DFT results

| crystal | space group | case | functional | remark | electron spin dipole-dipole part of the fine-structure parameter D [MHz] | magnitude of the spin-spin contribution to the fine-structure parameter E [MHz] |
|---|---|---|---|---|---|---|
| 3C-SiC | F-43m | interstitial C, 3C polytype, charge 0, spin 1, about D2d symmetry | PBEsol on HSE06 geometries | such values missed their lab check; not a gapped ground state in this method; not corrected for spin contamination | 1797 | 0.00 |